First-principles data

With r²SCAN+rVV10, we obtain for L12 Pd3Cr a volume per atom of 15 Å^3/atom.

With DFT (PBEsol), we obtain for Ba2RuTlO6 (Fm-3m) (remark: not the ground state) a bulk modulus of 134 GPa.

Calculations on Nb2TaC3 (P4/nmm) with hybrid DFT (HSE06) yield a calculated energy band gap of 0.0 eV.

With PET-OMat-S+D3(BJ) (machine-learned potential), we obtain for CsKS (F-43m) a Voigt–Reuss–Hill shear modulus of 5.38 GPa, an E_VRH of 14.67 GPa, a C11 of 30.71 GPa, a C12 of 11.64 GPa, a C44 of 3.59 GPa and a Poisson's ratio νH in the Hill approximation of 0.364.

With DFT (PBEsol), we obtain for Nb2Ta2CN (P3m1) (-2% biaxial strain parallel to (0001)) a volume per atom of 13 Å^3/atom.

Calculations on Pb3PtSeTe3 (R3m) with AM05 yield a N(E) within ~0.2 eV of EF of 0.422 states/eV per atom.

Calculations on ordered Mg0.75Hg0.25O (Imm2) with MACE-MPA-0 (machine-learned potential) yield a volume per atom of 13 Å^3/atom.

Calculations on CdGeIn4O8 (R3m) with DFT (PBEsol) (remark: doubtful: the gap is so narrow that the bands may be inverted) yield a mh* (harmonic average over directions) of 1.498 m0.